With HSE06-D3(BJ) on r2SCAN+rVV10 geometries, we obtain for a bilayer of WSSe (Se-W-S from the bottom) on MoSSe (Se-Mo-S from the bottom) midway between AbA BcB and AbA CaC stacking (registry given bottom first, anions in caps, strained to a shared lattice constant a) (remark: not checked against measurements) a potential step (top vacuum minus bottom vacuum) of -1449.5 mV.
Calculations on TiF4 + SiH3 → TiF3 + SiH3F (abstraction, gas phase) with r2SCAN-D4//ωB97X-D3(BJ) (remark: the same calculation in ωB97M-V missed its lab check on transition metals' reaction enthalpies) yield a molar reaction enthalpy ΔrH at T = 298 K of -30.7 kJ mol⁻¹.
With r2SCAN meta-GGA, we obtain for an O atom (bonded to 1 Ga and 3 Zn; 3.03 Å from the defect) at interstitial H (charge -1; as a hydroxyl; nearest metals Zn at 2.4 Å, Zn at 2.4 Å, In at 2.6 Å, Zn at 2.7 Å and Zn at 2.7 Å) in a-In–Ga–Zn–O with cation ratio In:Ga:Zn = 1:3:6 (remark: such values missed their lab check; a learned potential made the glass; metals trap two of the electrons, and in HSE06 such forms are almost never as stable as charge +1) a ¹⁷O QCC (C_Q) of 2.62 MHz and a quadrupole asymmetry parameter η of 0.25.
With LDA on r2SCAN+rVV10 geometries, we obtain for an unsupported (101) slab of rutile SnO2 (space group P42/mnm) containing 6 cation layers (1 O replaced by NH on each surface per 27 Å² cell) (remark: not checked against measurements) a specific surface energy (mean of both faces, relative to the crystal and free NH3 and H2O at 0 K) of 1.99 J/m2, an energy relative to the bulk rutile (P42/mnm) phase and free NH3 and H2O at 0 K of 562.8 meV per cation and an energy per O-to-NH exchange on the clean film by reaction with NH3 and loss of H2O (products minus reactants) of 0.322 eV.
With PBE0-D3(BJ)//ωB97X-D3(BJ), we obtain for gaseous Ru(OMe)⁻ (quintet, anion of: methoxoruthenium) (remark: the triplet is spin-contaminated, so the true gap may differ much; a ground state's spin is unsure) an electronic energy difference (triplet minus quintet) of 0.19 eV.
With HSE06 hybrid DFT, we obtain for an Au–B defect pair (Au_{Si}–B_{Si}) in diamond cubic Si (space group #227) (charge 0, spin 1, about C1 symmetry, nucleus: B with 3 Si at 2.05 to 2.06 Å and 1 Au at 2.27 Å, part of the defect and with the most spin) (remark: the ground state is unsure; in a test radical the isotropic part was over 25% off the all-electron value) a smallest-magnitude principal value of the ¹¹B hyperfine tensor of 1.50 MHz, a principal ¹¹B hyperfine coupling constant with the second-largest absolute value of 4.02 MHz, a ¹¹B principal hyperfine component Azz (largest in magnitude) of 30.1 MHz and a core-polarization contribution to the ¹¹B isotropic hyperfine coupling constant of -13.8 MHz.
With rev-vdW-DF2//r2SCAN+rVV10, we obtain for hydroxylated wurtzite ZnO(0001) with 5.6 bridging OH per nm², after adsorbing 7.4 HCl per nm² (1.08 nm² slab cell) (remark: a rebuilt layer, which a real surface needn't reach; the polar slab has an unscreened field) an E_vac(modified) − E_vac(unmodified), each relative to the potential deep in the slab of 2.43 eV.
Calculations on the binding of Cl⁻ to [Mg(H2O)6]²⁺ in aqueous solution to form [MgCl(H2O)5]⁺ and H2O with ωB97M-V/SMD//B3LYP-D4 with no outer waters (remark: this method missed its lab check; the method's mean absolute error on like measurements is 8.1 log units) yield a log10 K_assoc at T = 25 °C of 4.7 and a standard free energy of reaction (ΔG°_r, 25 °C) of -26.9 kJ mol⁻¹.
Calculations on the intermediate in the aqueous cleavage of the Ge-S bond of Ge(OH)3-SGeH3 (a cluster model of sulfur-passivated germanium) by HF2⁻ (3 further explicit waters, etchant at 1 mol/L, associative path; at this point: adduct) with ωB97M-V/SMD//B3LYP-D4 yield a bond order (Wiberg) of the Ge–S linkage to the departing fragment of 0.90, an IAO charge on the central Ge atom of 1.52 e, a leaving-sulfur IAO charge of -0.48 e and a Wiberg bond order (WBO) of the new germanium–fluorine bond of 0.40.
With r2SCAN+rVV10, we obtain for cerium-doped Hf0.5Zr0.5O2 in the polar Pca2_1 phase, Ce on 6.25% of cation sites ((111) epitaxial film, biaxial strain of +3%, alloy modelled by one Hf15Zr15Ce2O64 SQS, spatially uniform switching by oxygen transit through the metal planes, via Pbcm) (remark: this method missed its lab check; real films switch at far lower fields) an intrinsic Ec from the steepest slope of the path (forward) of 15.7 MV/cm and an intrinsic switching field from the maximum slope of the energy path, backward of 16.1 MV/cm.
Calculations on interstitial N in β-Si3N4 (space group #176) (charge 0, spin 1/2, about Cs symmetry, nucleus: N with 3 Si at 1.71 to 1.74 Å, 3.7 Å from the atom with the most spin, mean of 2 alike) with r2SCAN on HSE06 geometries (remark: in a test radical the isotropic part was over 25% off the all-electron value) yield an isotropic part of the nitrogen-14 hyperfine tensor of 5.84 MHz and a ¹⁴N anisotropic hyperfine constant b (A∥ = a + 2b) of 1.40 MHz.
With ωB97M-V//ωB97X-D3(BJ), we obtain for the gas-phase dissociation GaCl(NMe3) → Ga(NMe3) + Cl (remark: not checked against measurements) a dissociation energy at 0 K of 4.87 eV.